Calculated properties

SiGe2N4 [P2_1/m], point defect Si_{Ge} (q = 0) (site 2 of 2), 28 atoms per supercell by HSE06@PBE => computed widest band gap in the vicinity of the Fermi level 4.271 eV, computed highest occupied to lowest unoccupied eigenvalue gap 4.271 eV